DFT results

r²SCAN on HSE06 geometries predicts that Ca on Ga's site next to Sc on Ga's site in wurtzite GaN (P63mc) (charge 0, spin 1/2, about C1 symmetry, nucleus: Ga with 4 N at 1.92 to 1.96 Å, 1.96 Å from the atom with the most spin, the higher in isotropic coupling's size of 2 such) (remark: the isotropic part lacks core polarization; in a test radical the isotropic part was over 25% off the all-electron value) has a Fermi contact term for ⁶⁹Ga of -90.2 MHz and a ⁶⁹Ga anisotropic hyperfine parameter b (A∥ = a + 2b) of 2.09 MHz.